| Formula | Case | Theory | Remark | Core-level O 1s binding-energy shift (relative to its element's mean in the defect-free film) [eV] |
|---|---|---|---|---|
| a-InGaZnO4 model prepared by cooling at 270 K/ps | O atom (of a hydroxyl; neighbours Zn at 2.01 Å (which has 5 O), In at 2.14 Å (5 O); H at 0.979 Å; 0.98 Å from the defect) at an O vacancy holding two H (charge +2; as one H on metal and a hydroxyl; the missing O was bonded to 2 In and 1 Ga; nearest metals Ga at 1.8 Å, In at 2.4 Å, Zn at 2.9 Å, In at 3.0 Å and In at 3.7 Å) | HSE06 ΔSCF on r2SCAN geometries | a learned potential made the glass; without the cell's charged background, about 0.2 eV higher per unit of positive charge | 1.23 |